DFT results

zinc-blende niobium nitride; DFT (LDA) (remark: doubtful: it includes the strain energy of another functional's geometry); E − E_rocksalt: 336.1 meV/atom
GeTe [P63/mmc]; rVV10; E − E_rocksalt: 51.61 meV/atom
α-germanium selenide; PET-OMAD-S (machine-learned potential) (remark: doubtful: it includes the strain energy of another functional's geometry); E − E_rocksalt: 10.95 meV/atom
MgO [Pm-3n]; SevenNet-0 (machine-learned potential); E − E_rocksalt: 135.5 meV/atom